We ran rev-vdW-DF2 on CCHCHCCCO(ads) → CCHCHCC(ads) + CO(ads) on Mo(111) (remark: this method missed its lab check; the barrier may be too low, as DFT didn't follow the whole path) and found that its activation barrier from the adsorbed reactant is 0.67 eV. When the reaction Ru(Me-amd)2* → Ru(CH3NC(CH3)NCH2)(Me-amd)* + H* on Ru(0001) (Me-amd: N,N'-dimethylacetamidinate) is calculated with RPBE//rev-vdW-DF2, the activation barrier from the adsorbed reactant is 0.57 eV.